DFT results

Calculations on cubic PbTiO3 (starting symmetry: Pmmm) with DFT-HSE06 yield a calculated minimum direct band gap of 2.778 eV. With PET-OMat-S (machine-learned potential), we obtain for tetragonal TiInN2 (P4/mmm) a formation energy from the elements of -0.46 eV atom⁻¹. With PET-MAD-S 1.6 (machine-learned potential), we obtain for rhombohedral Al7P2As5 (R3m) (remark: without LO-TO splitting) a highest phonon wavenumber at q = 0 (without LO–TO splitting) of 448 cm-1. With SevenNet-0 (machine-learned potential), we obtain for rhombohedral PdZnPb2O6 (R3) (remark: without LO-TO splitting) a highest phonon wavenumber at q = 0 (without LO–TO splitting) of 467 cm-1. Calculations on C5HfN8 (I-4) with DFT-PBE yield a hole effective mass mh* harmonically averaged over directions of 2.985 m_0. With DFT-PBEsol, we obtain for trigonal MgCd5S6 (P31m) (+1% uniaxial deformation along [0001]) a hole effective mass mh* harmonically averaged over directions of 0.402 m_0, a strain-induced change in total energy of 0.452 meV atom⁻¹ and a uniaxial normal stress (compression negative) of 0.664 GPa. Calculations on hexagonal La2SSe2 (P-6m2) ((10-10) plane strained biaxially by -1.2%) with DFT-PBE yield a unit cell dimension c of 9.324 Å, a density ρ of 4.477 g/cc, a mean nearest-neighbor separation of 2.905 Å, a shortest center-to-vertex distance in the S coordination polyhedron of 2.676 Å, a first-shell S bond distance (max.) of 2.679 Å and a strain perpendicular to the (10-10) plane of 1.241 %. With DFT-r2SCAN, we obtain for monoclinic Al2AsN (Cm) a shortest center-to-vertex distance in the N coordination polyhedron of 1.886 Å and a first-shell N bond distance (max.) of 2.058 Å. With DFT-PBE, we obtain for a sheet of MgCl2 an ionization potential (IP) of 8.29 eV. Calculations on HfS2 (Pca21) with DFT-r2SCAN yield a hole effective mass mh* harmonically averaged over directions of 0.392 m_0. With PBE+D4, we obtain for trigonal Mg3ZnO4 (P3m1) ((11-20) plane strained biaxially by -3%) an effective mass of electrons of 0.31 m_0. As measured, unstrained ZrN (NaCl type, Fm-3m) has a band gap of 0 eV (a metal, no gap). With DFT (LDA), we obtain for hexagonal ZrN (P63/mmc) (-1.5% biaxial strain parallel to (0001), zero out-of-plane strain) a calculated band gap of 0.00 eV. With DFT-r2SCAN, we obtain for rhombohedral Al3In2N5 (R-3m) a formation energy from the elements of -0.69 eV atom⁻¹. Calculations on orthorhombic HfTi2MoO8 (Cmmm) with DFT-PBEsol yield a formation energy from the elements of -2.92 eV atom⁻¹. With DFT-PBEsol, we obtain for rhombohedral SnBeSe2 (R-3m) a density ρ of 5.948 g/cc, a mean nearest-neighbor separation of 2.616 Å, an a-axis lattice constant of 3.729 Å, a unit cell dimension c of 19.87 Å and a mean Be-site bond distance (CN = 6) of 2.498 Å. Calculations on In3AlP4 (P-4m2) with RPBE yield a mean atomic volume of 25.7 Å3/atom.